When Hf substituting for Sn (site 1 of 2) in Sn2Si3GeN8 (space group Pm) (1 in 4) is calculated with DFT-PBEsol, the substitutional energy is -3.85 eV.
When Bi at the Se position (site 5 of 8) in TaWMo$_{2}$Se$_{8}$ (space group No. 156) (substituted fraction x = 1/24) is calculated with PET-MAD-S 1.6 (machine-learned potential) (remark: doubtful: it includes the strain energy of another functional's geometry), the substitutional energy is 2.17 eV.
We ran MACE-MPA-0 (machine-learned potential) on MgCdZn2O4 (space group Cm) and found that its volume is 13.4 Å³ per atom.
We ran DFT-r2SCAN on monoclinic InGaO$_{3}$(100) surface (space group No. 12) (d$_{slab}$ = 19.1 Å) and found that its ionisation energy is 6.90 eV.
When a neutral Ga monovacancy in gallium(III) arsenide (GaAs) (space group No. 36) (in-plane strain: +1% biaxial, plane: (10-10), cell size: 32 atoms, μ_As at the As-rich limit) is calculated with DFT-PBEsol, the ΔE$_{f}$ is 2.58 eV.
When BaCuZnAs2 (space group I-4m2) is calculated with DFT-r2SCAN, the density of states within about 0.4 eV of the Fermi energy is 0.399 states/eV per atom.
We ran revPBE on ordered Cd$_{0.5}$Zn$_{0.5}$O(010) surface (space group No. 26) (d$_{slab}$ = 18.0 Å) and found that its E$_{vac}$ − E$_{CBM}$ is 4.99 eV.
We ran DFT-PBE on orthorhombic Ti$_{3}$Sn(001) surface (d$_{slab}$ = 4.7 Å) and found that its work function φ is 4.22 eV.
When a (110)-oriented film of TiFe (thickness ≈ 8 Å) is calculated with DFT-r2SCAN, the density of states within about 0.2 eV of the Fermi energy is 0.777 states/eV per atom.
When a neutral C monovacancy (next to 1 Hf and 5 Ta) in HfTaCN (space group No. 1) (calculated in a cell of 24 atoms) is calculated with DFT-PBEsol, the density of states within about 0.4 eV of the Fermi energy is 0.337 states/eV per atom.
We ran DFT-HSE06 on Ag substituting for Cd in CdMgSSe (space group P3m1) (1 in 9) (remark: doubtful) and found that its net spin magnetisation per cell is 1 Bohr magnetons and its maximum site-projected spin moment is 0.168 Bohr magnetons.
We ran MACE-MPA-0 (machine-learned potential) on ordered AlSb$_{0.5}$P$_{0.5}$(11-20) surface (space group No. 160) (d$_{slab}$ = 8.2 Å) and found that its surface energy γ is 0.51 J/m2.
We ran DFT-PBEsol on substitutional Ga in lonsdaleite (carbon) (substituted fraction x = 1/72) and found that its calculated largest energy gap near the Fermi level is 2.397 eV and its calculated E$_{gap}$ (HOMO-LUMO) is 0.000 eV. Experimentally, undoped C (diamond, Fd-3m) has a band gap of 5.48 eV (CVD).
When a nanosheet of SnBiSbTe$_{4}$ (space group No. 160) (1L) is calculated with rev-vdW-DF2, the E$_{vac}$ − E$_{CBM}$ is 4.51 eV.
When the (010) surface of CoPtGeSi (space group Pmc21) (12.1 Å film) is calculated with DFT (LDA), the work function φ is 4.97 eV.
When a (010) slab of titanium diarsenide (TiAs$_{2}$) (space group No. 58) (d$_{slab}$ = 16.4 Å) is calculated with PET-MAD-S 1.6 (machine-learned potential), the surface energy γ is 0.92 J/m2.
We ran DFT-PBE on Cu$_{3}$Al$_{4}$(100) surface (space group No. 12) (d$_{slab}$ = 13.0 Å) and found that its surface energy γ is 1.02 J/m2.
When the (110) surface of CoCu2 (space group Fm-3m) (5.9 Å film) is calculated with MEAM (force field), the surface energy γ is 0.95 J/m2.
We ran DFT-PBEsol on Ba₂SnRuO₆ (space group P4/mmm) and found that its magnetic moment is 0.10 μB/atom.
When CoNiAl$_{2}$(010) surface (space group No. 26) (d$_{slab}$ = 9.8 Å) is calculated with DFT-PBEsol, the average nearest-neighbour interatomic distance is 2.319 Å, the slab thickness d between the centres of the outermost atoms is 9.327 Å and the minimum atomic pair distance r$_{min}$ is 2.228 Å.
We ran TPSS on ordered Sn$_{0.75}$Ge$_{0.25}$O (space group No. 107) and found that its effective mass of electrons is 0.27 m_0.
When a neutral Li interstitial in ordered GaTe$_{0.75}$Se$_{0.25}$ (space group No. 156) (32-atom supercell at +2.25% equibiaxial strain parallel to (0001), pure elements as reservoirs) is calculated with DFT-PBE (remark: doubtful: it includes the strain energy of another functional's geometry), the ΔE$_{f}$ is -0.34 eV.
When ordered TiSi$_{0.5}$Ge$_{0.5}$(110) surface (space group No. 10) (d$_{slab}$ = 4.5 Å) is calculated with DFT-PBE, the surface energy γ is 1.18 J/m2.
We ran DFT-PBE on the (100) surface of TiIrO4 (space group Cmmm) (12.8 Å film) and found that its density of states within about 0.2 eV of the Fermi energy is 0.475 states/eV per atom.